DFT results

HSE06 predicts that Sn5SSeTe3 [I4mm] (on the lattice of Pb5SSeTe3) has a calculated Eg of 0.5 eV.
PBEsol predicts that PtPdTe4 [P2/m] (+1% biaxial strain in the (001) plane) has a longest Pt–X distance (X = first-shell neighbor) of 2.703 Å and a (001) out-of-plane strain of -0.763 %.
SevenNet-l3i5 (machine-learned potential) predicts that TaSbO₅ [I4mm, No. 107] has an average volume per atom of 19 Å3/atom.
PBE gives MnZnCo4S8 [F-43m] an average volume per atom of 16 Å3/atom.